Computed values

| formula | symmetry | method | remark | formation energy referenced to the C2/c phases of LuNbO4 and LuNbS4 [meV/atom] |
|---|---|---|---|---|
| LuNbS3O | C2 | DFT (PBEsol) | doubtful: the cell and its end members may not have kept one structure | 140.0 |